Simulation summary

Q: What does r2SCAN give for Co<sub>4</sub>La<sub>4</sub>Tl in Cmc2<sub>1</sub>, no. 36 (remark: the magnetic order is undecided)?
A: The net magnetization is 0.00 μB/atom.

Q: What does r2SCAN give for La3Co2C3 in P21/c?
A: The net magnetization is 0.00 μB/atom.

Q: What does r2SCAN give for Br<sub>2</sub>CsMn<sub>2</sub>Sb in P-42m, no. 111 (remark: the magnetic order is undecided)?
A: The net magnetization is 0.00 μB/atom.

Q: What does r2SCAN give for Mg<sub>3</sub>S<sub>5</sub>Sr<sub>2</sub> in P3, no. 143?
A: The net magnetization is 0.00 μB/atom.

Q: What does r2SCAN+rVV10 give for HgO<sub>3</sub>Zn<sub>2</sub> in P-62m, no. 189?
A: The net magnetization is 0.00 μB/atom.

Task: estimate the r2SCAN result for Mn<sub>2</sub>NbW in Fm-3m, no. 225.
Answer: net magnetization 0.00 μB/atom

Task: estimate the r2SCAN+U result for vanadium(III) oxyfluoride in P2/m, no. 10.
Answer: net magnetization 0.00 μB/atom

Task: estimate the HSE06+D3 result for FeMgNiSe<sub>4</sub>Sn in P6<sub>3</sub>mc, no. 186.
Answer: net magnetization 0.25 μB/atom

Task: estimate the r2SCAN result for CaCuMnSe<sub>4</sub>Zn in Cm, no. 8.
Answer: net magnetization 0.00 μB/atom

Q: What does r2SCAN give for GeMn<sub>2</sub>Ni<sub>2</sub>Sb in I-42d, no. 122?
A: The net magnetization is 1.24 μB/atom.

Task: estimate the rev-vdW-DF2 result for Br<sub>4</sub>CdCuF<sub>24</sub>Nb<sub>4</sub> in P-1, no. 2 (remark: the magnetic order is undecided).
Answer: net magnetization 0.03 μB/atom

Q: What does r2SCAN+rVV10 give for La<sub>2</sub>O<sub>6</sub>ZnZr in P2<sub>1</sub>/c, no. 14?
A: The net magnetization is 0.00 μB/atom.